1. Pt2SSe2Te (space group P21), P substituting for Se (next to 2 Pt and 1 Te), 6.25% P: LDA (remark: doubtful: the moment doesn't fit the electron count, so bands are partly filled on this k-mesh) total magnetic moment per cell 0.657 Bohr magnetons, largest local magnetic moment (spin contribution) 0.191 Bohr magnetons
2. Mn2CoNi3Au2N (space group Fmm2): PBEsol net spin moment 0.92 μ_B/atom
3. KH₂N (space group #18), neutral H monovacancy (VH), 32 atoms per supercell: LDA calculated energy of the lowest unoccupied state relative to the highest occupied state 0.180 eV
4. TiMnRh2 (space group P4/mmm), neutral Rh-on-Mn antisite, 32-atom cell: r²SCAN average outward relaxation of the first-neighbor shell around the defect 0.001 Å, largest displacement of a host atom 0.086 Å
5. Al₄CO₄ (space group #36), Cl on the C site (ClC), substitution level 1/4: r2SCANh calculated energy of the lowest unoccupied state relative to the highest occupied state 1.607 eV, total magnetic moment per cell 1 Bohr magnetons, largest local magnetic moment (spin contribution) 0.116 Bohr magnetons
6. Ti₄AgAl₅ (space group #123): r²SCAN a-axis length 2.837 Å, c-axis length 19.99 Å
7. CaFe2SiP (space group I4mm): r²SCAN V/N 14.6 Å^3/atom
8. Na₄NiPtSe₄ (space group #8): PBEsol E_form -0.75 eV atom⁻¹
9. BaNiO₃ (space group #186), P on the Ni site (PNi), dopant: P, 25%: DD-r2SCANH calculated maximum bandgap in the neighbourhood of the Fermi energy 1.480 eV, total magnetic moment per cell 1 Bohr magnetons, largest local magnetic moment (spin contribution) 1.059 Bohr magnetons
10. Y₃Se₂ (space group #167), (101̄1) surface plane, 11.3 Å slab: HSE06 (remark: doubtful: it includes the strain energy of another functional's geometry) surface formation energy 0.81 J/m²
11. BaAg₂SiSTe₃ (space group #1), O on the S site (OS), substitution level 1/4: SevenNet-l3i5 (machine-learned potential) substitution energy E_sub -1.49 eV
12. KReCl₆ (space group #225): SevenNet-0 (machine-learned potential) V/N 42.2 Å^3/atom
13. Fe₂Pd₃Ni₇ (space group #65): HSE06 (remark: doubtful: it includes the strain energy of another functional's geometry) ΔH_mix relative to Fe₅Ni₇ (Cmmm) and Pd₅Ni₇ (Cmmm) -62.57 meV atom⁻¹
14. Ag₅F₃Br₂ (space group #12): SevenNet-l3i5 (machine-learned potential) (remark: doubtful: it relaxed to a cell whose proportions differ from the given one's by over 8%) Hill shear modulus 4.94 GPa, E_VRH 14.31 GPa, νH 0.449, longitudinal wave velocity of the polycrystalline aggregate 2.859 km s⁻¹, isotropic aggregate VS 0.870 km s⁻¹, θD from the mean sound velocity 110.2 K
15. LaF₃ (space group #176), Zr on the La site (ZrLa), substitution level 1/12: r2SCAN+D3(BJ) total magnetic moment per cell 1 Bohr magnetons, largest local magnetic moment (spin contribution) 0.560 Bohr magnetons
16. Y₅Ni₂As (space group #69), neutral As monovacancy (VAs), 32 atoms per supercell: PBEsol electronic density of states near the Fermi level (within about 0.4 eV) 0.956 states/eV per atom
17. NbGe (space group #198): PBEsol V/N 16.6 Å^3/atom
18. W₄Mo₃ (space group #160), (112̄0) surface plane, 8.9 Å slab: EAM (force field) surface formation energy 2.40 J/m²
19. 4H hexagonal Ag, (112̄0) surface plane, 8.6 Å slab: SCAN+rVV10 (remark: doubtful: it includes the strain energy of another functional's geometry) surface formation energy 1.25 J/m² [experiment: Ag (Fm-3m): mean surface energy = 1.14 J/m² (crystal-vapour)]
20. MnAu₅Al (space group #123), neutral Au-on-Mn antisite (AuMn), 28 atoms per supercell: r²SCAN average outward relaxation of the first-neighbor shell around the defect 0.025 Å, largest displacement of a host atom 0.037 Å
21. WAs₂ (space group #12), Pt on the W site (PtW), dopant: Pt, 16.7%: rev-vdW-DF2 electronic density of states near the Fermi level (within about 0.4 eV) 0.427 states/eV per atom
22. Ta5W4Pt (space group P4/mmm), (110) surface, 6.9 Å film: HSE06 (remark: doubtful: it includes the strain energy of another functional's geometry) surface formation energy 3.06 J/m²
23. Cs₄HCl₂Br (space group #10), neutral Cl monovacancy (VCl) (site 2 of 2), 32-atom cell, μi = μi(pure element): PBEsol formation energy 4.30 eV
24. Ti₂Ir₂Co₂ZnIn (space group #115): PBEsol electronic density of states near the Fermi level (within about 0.4 eV) 0.498 states/eV per atom, spin polarization near the Fermi level 33.54 %, largest local magnetic moment (spin contribution) 0.610 Bohr magnetons
25. MnCo₄Ge₆ (space group #121), (001) surface plane, 4.3 Å slab: PBEsol average nearest-neighbor distance 2.367 Å, film thickness (nucleus to nucleus) 3.658 Å, shortest interatomic distance 2.282 Å
26. AgMnSnSe4 (space group Imma), Cu substituting for Ag, 1 in 4: HSE12 total magnetic moment per cell 15.02 Bohr magnetons, largest local magnetic moment (spin contribution) 4.042 Bohr magnetons
27. Rb₂LiCdF₆ (space group #225), Mg on the Li site (MgLi), substitution level 1/4: HSE06 substitution energy E_sub -6.55 eV
28. YPdAuAg (space group #119), (100) surface plane, 8.3 Å slab: MS1 electronic density of states near the Fermi level (within about 0.2 eV) 0.571 states/eV per atom
29. Y5Ir3 (space group Cc), neutral Ir-on-Y antisite (6-fold site), 32-atom cell, Y-rich: PBEsol formation energy 2.58 eV
30. CoAl6Si2 (space group P31m), neutral Al vacancy (12-fold site), 27-atom cell: r2SCAN+rVV10 electronic density of states near the Fermi level (within about 0.4 eV) 0.311 states/eV per atom
31. Ti₂N₂O (space group #36), (010) surface plane, 9.0 Å slab: r²SCAN surface formation energy 1.47 J/m²
32. Ru5Rh, (100) film, about 12 Å thick ({10-11} on the underlying hexagonal axes), with Ag for the outermost Ru: r²SCAN electronic density of states near the Fermi level (within about 0.2 eV) 1.018 states/eV per atom